First-principles data

We ran r2SCAN on HSE06 geometries on the point defect H_i in rutile TiO2 in P42/mnm (charge 0, spin 1/2, about C1 symmetry, nucleus: Ti with 6 O at 1.97 to 2.12 Å, with the most spin) (remark: hardly checked against measurements for such a metal; much of the isotropic part may be the PAW potential's error; the orbital term is left out, and may be large; in a test radical the isotropic part was over 25% off the all-electron value) and found that its isotropic ⁴⁷Ti hyperfine coupling a is 11.7 MHz.